First-principles data

Crystal & Symmetry & System & expt. & Functional & Remark & Result \\
\hline
ordered Ba0.5Sr0.25Ca0.25 & P4mm & - & - & DFT (LDA) & - & formation energy 0.01 eV atom⁻¹ \\
ordered AgBS0.5Se1.5 & C2 & - & - & DFT-PBEsol & - & CBM effective mass 0.29 m_e \\
AuSn2 & Pnnm & - & AuSn2 (ε, orthorhombic, Pbca): density 10.07 g/cm³ & DFT (r2SCAN) & - & lattice constant a 5.448 Å; lattice constant b 6.973 Å; c-axis length 4.001 Å; density ρ 9.492 g/cc; average distance from each atom to its closest neighbor 2.736 Å \\
lithium niobate-type magnesium metatitanate & - & uniaxial strain ∥ [11-20]: +1% & - & rigid-ion Morse (force field) & - & strain-induced change in total energy 0.862 meV/atom; uniaxial tensile stress (negative in compression) 2.719 GPa \\
ScInPbBr6 & P312 & - & - & DFT-PBEsol & - & hole effective mass m_h* harmonically averaged over directions 1.457 m_e; G_H 4.88 GPa; E_VRH 13.31 GPa; c11 30.15 GPa; c12 21.53 GPa \\
ordered Ga0.5Al0.5N & P4/mmm & pressurized to 3 GPa & - & hybrid DFT (HSE06) & - & calculated E_g 2.67 eV \\
ZrWSn2S8 & C2/m & - & - & PET-MAD-S 1.6 (machine-learned potential) & - & G_H 24.81 GPa; E_VRH 61.08 GPa; ν_VRH 0.231; longitudinal wave speed c_L in a polycrystal 3.955 km/s; transverse sound velocity v_t of the polycrystalline aggregate 2.340 km/s; θ_D^el 269.5 K \\
LaMo2Ga2C & P4/mmm & in the LaMo2Si2C lattice & - & hybrid DFT (HSE06) & - & calculated E_g 0.00 eV \\
La2GeCN4F2 & C2/m & - & - & EV93 & - & CBM effective mass 1.07 m_e \\
15R-silicon carbide & R3m & pressurized to 20 GPa & SiC (15R, R3m) at ambient pressure: highest zone-centre phonon 965 cm⁻¹ (Raman) & DFT (r2SCAN) & without LO-TO splitting & highest Γ-point phonon frequency 1025 cm⁻¹ \\
ordered Cu2Si0.5Ge0.5S3 & Cm & - & - & B1WC & doubtful & calculated direct band gap 0.876 eV \\
CsKBr2 & R-3m & at 1 GPa & - & hybrid DFT (HSE06) & - & lattice constant a 4.817 Å; c-axis length 23.98 Å; density ρ 3.431 g/cc; average distance from each atom to its closest neighbor 3.367 Å; d_min(K–first shell) 3.304 Å; largest K–ligand distance in the first coordination shell 3.304 Å \\